rev-vdW-DF2 predicts that Ir(111) under a methylated silica monolayer that faces it with 4 methyl groups per Si8O12 cell (a model of a low-k dielectric) (remark: not checked against measurements; an idealized interface) has a work of adhesion per unit area of 0.161 J m⁻².
DD-r2SCAN gives N on O's site next to a vacancy of Y in cubic Y2O3 (Ia-3) (in its lowest form at each charge) (remark: the supercell may bias an open shell's anisotropy; not checked against measurements) a lowest principal value of the defect elastic dipole, q = +1, Fermi energy at the valence-band maximum (expansion positive) of -6.2 eV, an elastic dipole tensor, middle principal component, q = +1, EF at VBM, positive if the defect expands the lattice of 2.0 eV and a largest principal value of the elastic dipole tensor in charge state +1 with the Fermi level at the VBM (positive for lattice expansion) of 3.1 eV.